Calculated properties

With HISS+SOC, we obtain for ordered HgS0.6Se0.4(100) (space group C2, monoclinic) (14.2 Å thin film) a theoretical band gap of 1.69 eV.